{"compound": "Pr4CoBr5 (praseodymium cobalt bromide)", "space_group": "C2/m, no. 12", "method": "r²SCAN+rVV10", "shortest Pr–Co bond length [Å]": 2.76, "shortest Pr–Br bond length [Å]": 3.01}
{"compound": "Sr-Ag-Sn compound Sr3Ag2Sn", "space_group": "Cmmm, no. 65", "method": "r2SCAN meta-GGA", "CIE 1976 lightness": 76, "color coordinate a*": 1, "CIELAB yellow-blue coordinate b*": 7, "C* (CIELAB color)": 7}
{"compound": "Cm2CF2", "space_group": "P-3m1, no. 164", "method": "r2SCAN meta-GGA", "⟨q_Bader⟩(Cm) [e]": 1.85, "average partial charge on carbon by Bader partitioning [e]": -2.04, "average partial charge on fluorine by Bader partitioning [e]": -0.83}
{"compound": "Ba3Fe3NbSi2O14", "space_group": "P321, no. 150", "method": "r²SCAN+U shifted to the HSE06 gap", "n(E ⊥ c) at 589 nm": 1.92, "c-axis refractive index at 589 nm": 1.98}